First-principles data

formula, space group, system, theory, remark, result
TiBrCl (100), "P4/nmm, tetragonal", 9.2 Å film, GGA-PBEsol, -, magnetization M 0.67 Bohr magnetons per atom
GeSc₂Te₄, "I4̄m2, tetragonal", -, HSE, -, theoretical Eg (direct) 0.717 eV
SnGe₃Se₄, "P2₁/m, monoclinic", "2D sheet, 1 layer", rev-vdW-DF2, doubtful, electron affinity χ 3.49 eV
BaZnAsF, "P4/nmm, tetragonal", -, HSE, -, theoretical Eg 1.07 eV
Sb4Se3Te3, Pm, "sheet, 3 layers", PBEsol+D3, doubtful, ionisation energy 5.06 eV
BN, "P6̄m2, hexagonal", "2D sheet, 4 layers", PBE0@PBE, doubtful, ionisation energy 7.05 eV
Pd₂GeSi (010), "Pmc2₁, orthorhombic", 6.2 Å film, GGA-PBEsol, -, nearest-neighbor distance averaged over all atoms 2.432 Å; vertical distance between the film's topmost and bottommost nuclei 4.928 Å; minimum interatomic distance 2.370 Å
ZnCdSe₂, "P3m1, trigonal", "Ga_Zn (site 1 of 2), 1 in 8", r²SCAN, doubtful, ΔE_sub 1.30 eV
PtAuSn₈ (010), "C222, orthorhombic", 5.9 Å film, GGA-PBE, -, workfunction 4.05 eV
Cd₃Zn₃Se₂Te₄, "P3m1, trigonal", "Teᵢ×, 36-atom cell", GGA-PBEsol, -, largest displacement magnitude among host-lattice atoms 0.811 Å
Mg4TeSSe2, I-42m, -, GGA-PBE, -, incompressibility 42 GPa
InN, -, "(110) slab, about 11 Å thick, with B for the outermost In", GGA-PBEsol, -, ionisation energy 6.02 eV